DFT results

rev-vdW-DF2 run on *CH2CH → *C2H2 + *H over Ir(100) finished: C-H bond length in the transition state (breaking bond) = 1.44 Å, transition-state imaginary-mode wavenumber with immobile slab atoms, sign dropped = 749 cm-1, net charge on the adsorbate at the saddle point (Bader partitioning) = -0.30 e, E_ZPE(TS) − E_ZPE(IS) = -0.05 eV